DFT results

PBEsol run on KBi2 (space group Fd-3m), Cs substituting for K, 1 in 8 finished: substitution energy E_sub = 0.0 eV
PBEsol run on Ba2TiNbO6 (space group No. 65), N-on-O substitution (next to 2 Ti), substituted fraction x = 1/18 finished: substitution energy E_sub = 3.4 eV
PBE run on Al2Ir (space group No. 123), Ni-on-Ir substitution, substituted fraction x = 1/8 finished: substitution energy E_sub = 0.8 eV
r2SCAN run on Bi2InSbS2Te4, Zr-on-Bi substitution (site 2 of 2) in a sheet, substituted fraction x = 1/4 (remark: doubtful) finished: substitution energy E_sub = -2.5 eV
PBEsol run on Ga3AlN3P (space group No. 156), O-on-N substitution (next to 1 Al and 3 Ga), substituted fraction x = 1/12 finished: substitution energy E_sub = -0.9 eV
PBE run on Bi2FeAlO6 (space group No. 146), Sn-on-Bi substitution (site 2 of 2), substituted fraction x = 1/6 (remark: doubtful) finished: substitution energy E_sub = 0.0 eV
PBE+D3(BJ) run on TiMo2TaS8 (space group No. 25), P-on-S substitution (next to 1 Mo and 2 Ti), substituted fraction x = 1/32 finished: substitution energy E_sub = 1.5 eV
PBEsol run on cotunnite-type calcium dihydride, La-on-Ca substitution, substituted fraction x = 1/8 finished: substitution energy E_sub = 0.7 eV
LDA run on ordered Mg0.5Hg0.5In2S4 (space group No. 216), Au-on-Hg substitution, substituted fraction x = 1/4 (remark: doubtful: it includes the strain energy of another functional's geometry) finished: substitution energy E_sub = 1.3 eV
PBEsol+D3(BJ) run on Ga2Al5As5Sb2 (space group No. 8), Be-on-Al substitution (site 1 of 5), substituted fraction x = 1/15 (remark: doubtful: it includes the strain energy of another functional's geometry) finished: substitution energy E_sub = 0.8 eV
PBE run on Si2CGe (space group No. 8), As-on-Ge substitution (site 3 of 4), substituted fraction x = 1/8 finished: substitution energy E_sub = 0.3 eV
PET-OMat-S (machine-learned potential) run on Hf2Si3C5 (space group P3m1), B substituting for C (site 5 of 5), 1 in 15 finished: substitution energy E_sub = 1.0 eV
PBE run on LiSr3SbO6 (space group No. 167), Mn-on-Li substitution, substituted fraction x = 1/4 finished: substitution energy E_sub = 3.4 eV
PBE run on PdNiSi (space group No. 157), Sn-on-Si substitution (next to 3 Ni and 6 Pd), substituted fraction x = 1/9 (remark: doubtful: it includes the strain energy of another functional's geometry) finished: substitution energy E_sub = 1.3 eV
LDA run on C15 HfW2 (space group No. 227), Sc-on-Hf substitution, substituted fraction x = 1/8 (remark: doubtful: it includes the strain energy of another functional's geometry) finished: substitution energy E_sub = 0.6 eV
LDA run on ordered Si0.125Ge0.875 (space group No. 38), C-on-Ge substitution (site 4 of 5), substituted fraction x = 1/28 (remark: doubtful: it includes the strain energy of another functional's geometry) finished: substitution energy E_sub = 2.3 eV
PBE run on Ta2NbC3 (space group No. 12), W-on-Nb substitution, substituted fraction x = 1/5 finished: substitution energy E_sub = 1.7 eV
PBE+D3 run on InAs (indium monoarsenide) (space group No. 156), N-on-As substitution, substituted fraction x = 1/18 (remark: doubtful: it includes the strain energy of another functional's geometry) finished: substitution energy E_sub = 1.2 eV
PBE run on Cu (copper), substitutional Au dopant, substituted fraction x = 1/27 finished: substitution energy E_sub = 0.0 eV
SevenNet-l3i5 (machine-learned potential) run on Al4CO4 (space group Cmc21), F substituting for O (site 3 of 3), 1 in 16 finished: substitution energy E_sub = 0.9 eV
PBEsol run on wurtzite AlN (space group P63mc), C substituting for N, under +0.75% of biaxial strain in the (0001) plane, 1 in 18 finished: substitution energy E_sub = 5.1 eV
SCAN run on ordered Hf0.5Zr0.5SiO4 (space group No. 119), Ga-on-Si substitution (site 1 of 2), substituted fraction x = 1/6 (remark: doubtful: it includes the strain energy of another functional's geometry) finished: substitution energy E_sub = 6.5 eV
PBE run on defect chalcopyrite HgGa2S4 (space group I-4), In substituting for Hg, 1 in 5 finished: substitution energy E_sub = 0.0 eV
r2SCAN run on ordered In0.25Ga0.25Al0.5N (space group No. 111), Sn-on-Ga substitution, +1% (001) epitaxial strain, dopant fraction 1/4 finished: substitution energy E_sub = 2.8 eV